DFT results

Compound & Symmetry & Case & Functional & Surface energy [J/m2] \\
\hline
GaAl₃N₄ (112̄0) & P3m1, No. 156 & 6.3 Å thick film & PBEsol & 2.24 \\